| formula | system | theory | remark | result |
|---|---|---|---|---|
| a-SiO<sub>2</sub> (4.1 OH/nm²) | reaction [C6H4N3]* + MoCl5 → Cl* + [C6H4N3]MoCl4 at a full inhibitor layer of benzotriazole (bound by benzotriazole + OH* → C6H4N3* + H2O; 2.1 per nm²), less one molecule per cell,, supercell area 1.45 nm², p<sub>gas</sub> = 10 Pa | transition-state theory on HSE06-D3(BJ)//r2SCAN+rVV10 | not checked against measurements; from a constrained structure, not a true saddle; one patch of a glass that a learned potential made; the reference layer relaxed to a lower form; the slab has a lower form; with estimated vibrations | log10(net TOF / s⁻¹) at 250 °C, without competing reactions -9.7; log10(net TOF / s⁻¹) at 400 °C, without competing reactions -7.8; log10(net TOF / s⁻¹) at 550 °C, without competing reactions -6.5 |
| clean TiN(100) | reaction MoF6 → MoF6* (between the inhibitors) at a full inhibitor layer of ethanol (bound by EtOH → C2H5O* + ½ H2; 6.7 per nm²), supercell area 1.78 nm², p<sub>gas</sub> = 10 Pa | transition-state theory on r2SCAN+rVV10 | not checked against measurements; each molecule is taken to wait as the bound ion; from a constrained structure, not a true saddle; its electronic state is in doubt; the adsorbed precursor is ionized, so this holds only at about one per cell; the product can fall back, so it assumes a further step that takes 1 s; the top may be a constrained point on the way into the layer; with estimated vibrations | log10(net TOF / s⁻¹) at 250 °C, without competing reactions 3.1; log10(net TOF / s⁻¹) at 400 °C, without competing reactions 3.9; log10(net TOF / s⁻¹) at 550 °C, without competing reactions 1.4 |
| clean Cu(111) surface | reaction Mo(MeCp)(CO)2(NO) → Mo(MeCp)(CO)2* + NO* (Mo(MeCp)(CO)2(NO) = dicarbonyl(methylcyclopentadienyl)(nitrosyl)molybdenum), supercell area 0.88 nm², p<sub>gas</sub> = 10 Pa | transition-state theory on r2SCAN+rVV10 | this method missed its lab check on sticking probabilities; a structure isn't fully relaxed; the product can fall back, so it assumes a further step that takes 1 s | log10(net TOF / s⁻¹) at 150 °C, without competing reactions 0.4; log10(net TOF / s⁻¹) at 250 °C, without competing reactions -2.0; log10(net TOF / s⁻¹) at 350 °C, without competing reactions -4.0; log10(net TOF / s⁻¹) at 450 °C, without competing reactions -5.4 |
| a-HfO<sub>2</sub> (6.7 OH/nm²) | reaction SiMe2(NMe2)2 → SiMe2(NMe2)* + NMe2* (SiMe2(NMe2)2 = bis(dimethylamino)dimethylsilane), supercell area 1.19 nm², p<sub>gas</sub> = 10 Pa | transition-state theory on optB88-vdW//r2SCAN+rVV10 | r2SCAN+rVV10 missed its lab check on sticking probabilities; one patch of a glass that a learned potential made; other bonds change too; the product can fall back, so it assumes a further step that takes 1 s; with estimated vibrations | log10(net TOF / s⁻¹) at 150 °C, without competing reactions -9.3; log10(net TOF / s⁻¹) at 250 °C, without competing reactions -10.9; log10(net TOF / s⁻¹) at 350 °C, without competing reactions -12.1; log10(net TOF / s⁻¹) at 450 °C, without competing reactions -12.9 |
| bare Mo(110) | reaction Mo(NtBu)2(NMe2)2 → Mo(NtBu)2(NMe2)* + NMe2* (Mo(NtBu)2(NMe2)2 = bis(tert-butylimido)bis(dimethylamido)molybdenum) at a full inhibitor layer of ethanol (bound by EtOH → C2H5O* + ½ H2; 5.9 per nm²), less one molecule per cell,, 1.54 nm² cell, gas at 10 Pa | transition-state theory on optB88-vdW//r2SCAN+rVV10 | not checked against measurements; a lower path may exist; a product has no bond to the surface, and might desorb; from a constrained structure, not a true saddle; the inhibitors move aside, over an unknown barrier; the product can fall back, so it assumes a further step that takes 1 s; the reference layer relaxed to a lower form; with estimated vibrations | log10(net TOF / s⁻¹) at 150 °C, without competing reactions -24.2; log10(net TOF / s⁻¹) at 250 °C, without competing reactions -21.0; log10(net TOF / s⁻¹) at 350 °C, without competing reactions -19.0 |
| amorphous Si<sub>3</sub>N<sub>4</sub> surface with 4.3 NH<sub>2</sub> nm⁻² and 4.3 NH nm⁻² | reaction N-H* + MoCl5 → N-MoCl4* + HCl at a full inhibitor layer of benzenethiol (bound by PhSH + NH2* → C6H5S* + NH3; 3.4 per nm²), less one molecule per cell,, supercell area 1.16 nm², p<sub>gas</sub> = 10 Pa | transition-state theory on optB88-vdW//r2SCAN+rVV10 | not checked against measurements; from a constrained structure, not a true saddle; its edge-sharing tetrahedra may be unusually reactive; one patch of a glass that a learned potential made; the slab has a lower form; with estimated vibrations | log10(net TOF / s⁻¹) at 250 °C, without competing reactions 4.1; log10(net TOF / s⁻¹) at 400 °C, without competing reactions 3.9; log10(net TOF / s⁻¹) at 550 °C, without competing reactions 3.2 |
| clean W(110) surface | reaction Mo(CO)6 → Mo(CO)6* (between the inhibitors) at a full inhibitor layer of ethanol (bound by EtOH → C2H5O* + ½ H2; 6.7 per nm²), supercell area 1.48 nm², p<sub>gas</sub> = 10 Pa | transition-state theory on rev-vdW-DF2//r2SCAN+rVV10 | not checked against measurements; from a constrained structure, not a true saddle; the inhibitors move aside, over an unknown barrier; the top may be a constrained point on the way into the layer; with estimated vibrations | log10(net TOF / s⁻¹) at 150 °C, without competing reactions -32.8; log10(net TOF / s⁻¹) at 250 °C, without competing reactions -27.0; log10(net TOF / s⁻¹) at 350 °C, without competing reactions -23.0 |
| a-Al<sub>2</sub>O<sub>3</sub> (7.2 OH/nm²) | reaction O-H* + MoO2Br2 → O-MoO2Br* + HBr at a full inhibitor layer of acetylacetone (enol) (bound by Hacac + OH* → C5H7O2* + H2O; 3.6 per nm²), less one molecule per cell,, supercell area 1.11 nm², p<sub>gas</sub> = 10 Pa | transition-state theory on optB88-vdW//r2SCAN+rVV10 | not checked against measurements; an unconfirmed saddle; one patch of a glass that a learned potential made; the slab has a lower form; with estimated vibrations | log10(net TOF / s⁻¹) at 250 °C, without competing reactions 4.0; log10(net TOF / s⁻¹) at 400 °C, without competing reactions 3.3; log10(net TOF / s⁻¹) at 550 °C, without competing reactions 2.6 |
| clean Ru(0001) surface | reaction Hf(NEtMe)4 → C12H31HfN4* + H* (by C-H scission; Hf(NEtMe)4 = tetrakis(ethylmethylamido)hafnium) at a full inhibitor layer of acetylacetone (enol) (bound by Hacac → C5H7O2* + ½ H2; 2.5 per nm²), supercell area 1.57 nm², p<sub>gas</sub> = 10 Pa | transition-state theory on rev-vdW-DF2//r2SCAN+rVV10 | not checked against measurements; a product has no bond to the surface, and might desorb; an unconfirmed saddle; assumes that the H is carried off; the inhibitors move aside, over an unknown barrier; with estimated vibrations | log10(net TOF / s⁻¹) at 150 °C, without competing reactions -14.8; log10(net TOF / s⁻¹) at 250 °C, without competing reactions -13.3; log10(net TOF / s⁻¹) at 350 °C, without competing reactions -12.2 |
| Si(100)-(2×1), with one H on each dimer atom | reaction [C4H9O3P]H* + HfCl4 → [C4H9O3P]HfCl3* + HCl at a full inhibitor layer of butylphosphonic acid (bound by BuPO3H2 + H* → PC4H10O3* + H2; 5.1 per nm²), 1.18 nm² cell, gas at 10 Pa | transition-state theory on HSE06-D3(BJ)//r2SCAN+rVV10 | not checked against measurements; a chelated product may be lower; from a constrained structure, not a true saddle; the products lie above the transition state; with estimated vibrations | log10(net TOF / s⁻¹) at 150 °C, without competing reactions -20.7; log10(net TOF / s⁻¹) at 250 °C, without competing reactions -16.4; log10(net TOF / s⁻¹) at 350 °C, without competing reactions -13.5 |
| amorphous Ta2O5 with 4.7 OH per nm² | reaction [C6H5N]H* + Hf(NMe2)4 → [C6H5N]Hf(NMe2)3* + HNMe2 (Hf(NMe2)4 = tetrakis(dimethylamido)hafnium) at a full inhibitor layer of aniline (bound by aniline + OH* → C6H6N* + H2O; 3.9 per nm²), 1.27 nm² cell, gas at 10 Pa | transition-state theory on r2SCAN+rVV10 | not checked against measurements; from a constrained structure, not a true saddle; one patch of a glass that a learned potential made; the slab has a lower form; with estimated vibrations | log10(net TOF / s⁻¹) at 150 °C, without competing reactions -16.5; log10(net TOF / s⁻¹) at 250 °C, without competing reactions -14.6; log10(net TOF / s⁻¹) at 350 °C, without competing reactions -13.3 |
| amorphous WO3 with 4.1 OH per nm² (a model of tungsten's native oxide) | reaction O-H* + MoO2Cl2 → O-MoO2Cl* + HCl at a full inhibitor layer of acetic acid (bound by AcOH + OH* → C2H3O2* + H2O; 3.4 per nm²), 1.46 nm² cell, gas at 10 Pa | transition-state theory on r2SCAN+rVV10 | not checked against measurements; an unconfirmed saddle; one patch of a glass that a learned potential made; with estimated vibrations | log10(net TOF / s⁻¹) at 250 °C, without competing reactions -6.2; log10(net TOF / s⁻¹) at 400 °C, without competing reactions -5.0; log10(net TOF / s⁻¹) at 550 °C, without competing reactions -4.2 |
| amorphous TiO2 with 4.1 OH per nm² | reaction O-[C5H13O2Si]* + MoCl5 → O-MoCl4* + [C5H13O2Si]Cl* at a full inhibitor layer of trimethoxy(propyl)silane (bound by Si(nPr)(OMe)3 + H* → SiC5H13O2* + CH4O; 2.0 per nm²), less one molecule per cell,, 1.46 nm² cell, gas at 10 Pa | transition-state theory on HSE06-D3(BJ)//r2SCAN+rVV10 | not checked against measurements; from a constrained structure, not a true saddle; one patch of a glass that a learned potential made; the product can fall back, so it assumes a further step that takes 1 s; the true top may be higher; with estimated vibrations | log10(net TOF / s⁻¹) at 250 °C, without competing reactions -1.0; log10(net TOF / s⁻¹) at 400 °C, without competing reactions -2.6; log10(net TOF / s⁻¹) at 550 °C, without competing reactions -4.6 |
| clean Co(0001) surface | reaction HfCl4 → HfCl3* + Cl* at a full inhibitor layer of butanethiol (bound by BuSH → C4H9S* + ½ H2; 6.1 per nm²), less one molecule per cell,, supercell area 1.47 nm², p<sub>gas</sub> = 10 Pa | transition-state theory on r2SCAN+rVV10 | not checked against measurements; from a constrained structure, not a true saddle; the product can fall back, so it assumes a further step that takes 1 s; the top may be a constrained point on the way into the layer; with estimated vibrations | log10(net TOF / s⁻¹) at 150 °C, without competing reactions -7.3; log10(net TOF / s⁻¹) at 250 °C, without competing reactions -8.0; log10(net TOF / s⁻¹) at 350 °C, without competing reactions -8.7 |
| amorphous MoO3 with 4.1 OH per nm² (a model of molybdenum's native oxide) | reaction HfCp2Me2 → Hf(C5H5)2Me* + Me* (HfCp2Me2 = bis(cyclopentadienyl)dimethylhafnium), 1.46 nm² cell, gas at 10 Pa | transition-state theory on r2SCAN+rVV10 | this method missed its lab check on sticking probabilities; an upper limit; from a constrained structure, not a true saddle; one patch of a glass that a learned potential made; with estimated vibrations | log10(net TOF / s⁻¹) at 150 °C, without competing reactions -3.9; log10(net TOF / s⁻¹) at 250 °C, without competing reactions -3.5; log10(net TOF / s⁻¹) at 350 °C, without competing reactions -3.3; log10(net TOF / s⁻¹) at 450 °C, without competing reactions -3.1 |